First-principles data

Al₆N₅As (space group R3) by vdW-DF2 => V/N 12.7 Å^3/atom
intermetallic Ru₂RhAl (space group P4/mmm) by HSE06 hybrid DFT (remark: doubtful: it includes the strain energy of another functional's geometry) => formation energy -0.22 eV/atom